Simulation summary

We ran optB88-vdW//rev-vdW-DF2 on MoO₂Br₂(ads) → MoO₂Br(ads) + Br(ads) on Mo(110) at a H precoverage of 5.3 nm⁻² (lateral cell area: 1.12 nm²) (remark: the same calculation in rev-vdW-DF2 missed its lab check on clean surfaces' barriers) and found that its apparent activation energy relative to the gas-phase reactant is -4.86 eV and its ΔΔE_TS (covered − clean, each vs. gas phase) is 0.26 eV.